hcp Ru (10-11)[1-210] symmetrical tilt grain boundary containing O, interstitial solute, areal density 2.53 nm⁻² by r2SCAN meta-GGA => shortest oxygen-ruthenium distance 1.92 angstrom, QTAIM (Bader) atomic charge of the O solute -0.98 e, additional expansion perpendicular to the boundary plane vs. the clean boundary 0.14 angstrom